O8 Si1 Zr3 [I-42m], 1s core orbital of oxygen, reference: IrO2, in space group 136 / DFT (r2SCAN) / binding energy from the valence band top: 528.20 eV / binding energy shift: -1.80 eV / initial state part of the shift: -3.56 eV / screening part of the shift: 1.76 eV
ordered GaAs0.75P0.25 [P-43m], 3d5/2 core orbital of arsenic / hybrid DFT (HSE06) / binding energy from the valence band top: 40.00 eV
GdVO4 [I41/amd], V 2p3/2 core level / hybrid DFT (HSE06) / binding energy from the valence band top: 513.87 eV
Ba1 S3 Te1 [Pnma], 2p core orbital of sulfur, reference: 2H-TaS2, in space group 194 / DFT (r2SCAN) / binding energy from the valence band top: 160.52 eV / binding energy shift: -0.29 eV / initial state part of the shift: -0.72 eV / screening part of the shift: 0.43 eV
Ba2 La1 Nb1 O6 [C2/m], 3d5/2 core orbital of barium / hybrid DFT (HSE06) / binding energy from the valence band top: 773.41 eV
Y3RuO7 [C2221], Y 3d5/2 core level / hybrid DFT (HSE06) / binding energy from the valence band top: 153.20 eV
As2 Se3 [C2/m], 3d5/2 core orbital of selenium / hybrid DFT (HSE06) / binding energy from the valence band top: 52.86 eV
O11 Sr1 Ta4 [P6322], 3d5/2 core orbital of strontium / hybrid DFT (HSE06) / binding energy from the valence band top: 128.70 eV
X2-Y2SiO5 [C2/c], 2p core orbital of silicon, reference: silicon, in space group 227 / DFT (r2SCAN) / binding energy from the valence band top: 98.96 eV / binding energy shift: 0.17 eV / initial state part of the shift: -1.95 eV / screening part of the shift: 2.11 eV
beta-Sr2SiO4, 1s core orbital of oxygen, reference: IrO2, in space group 136 / DFT (r2SCAN) / binding energy from the valence band top: 528.41 eV / binding energy shift: -1.59 eV / initial state part of the shift: -3.97 eV / screening part of the shift: 2.38 eV
beta-Al2TiO5, 2p core orbital of titanium, reference: titanium, in space group 194 / DFT (r2SCAN) / binding energy from the valence band top: 455.53 eV / binding energy shift: 1.73 eV / initial state part of the shift: -0.40 eV / screening part of the shift: 2.13 eV
InAlSb2 [I-42d], Al 2p core level, reference: aluminium, in space group 225 / DFT (r2SCAN) / binding energy from the valence band top: 72.91 eV / binding energy shift: 0.21 eV / initial state part of the shift: -0.13 eV / screening part of the shift: 0.35 eV
BaAl2O4 [P6322], Ba 3d5/2 core level / hybrid DFT (HSE06) / binding energy from the valence band top: 773.68 eV
Pt1 S1 Se1 [P3m1], 4f core orbital of platinum, reference: platinum, in space group 225 / DFT (r2SCAN) / binding energy from the valence band top: 73.23 eV / binding energy shift: 2.16 eV / initial state part of the shift: 1.26 eV / screening part of the shift: 0.90 eV
Nb2 O9 Sr4 [P63/m], 3d5/2 core orbital of strontium / hybrid DFT (HSE06) / binding energy from the valence band top: 129.42 eV
Ag1 Al1 O6 Si2 [C2/c], 3d core orbital of silver, reference: silver, in space group 225 / DFT (r2SCAN) / binding energy from the valence band top: 367.39 eV / binding energy shift: -0.91 eV / initial state part of the shift: -3.11 eV / screening part of the shift: 2.20 eV